Computed values

At the DFT-PBE level, LuGa2AlO6 (Cm) shows a Lu-site bond length averaged over the 4 nearest neighbours of 2.187 Å.

According to DFT-PBEsol, Al2GaLuO6 (C2/m, #12) has a Lu-site bond length averaged over the 4 nearest neighbours of 2.191 Å.